Sb occupying an interfacial Si site in the coincidence-matched Si-terminated CoSi₂(111)/Ta-terminated WC-type TaN(0001) heterostructure, one solute atom per 0.86 nm², with TaN strained -2.2% and -2.2% to fit a 7:12 surface-cell match at 10.9° rotation | r2SCAN (remark: not checked against measurements; an idealized interface, with no sites tried inside the TaN; the conductor would break within itself first) | free surface segregation energy, bulk CoSi₂ substitutional site → CoSi₂ fracture surface (negative when surface-bound) -2.36 eV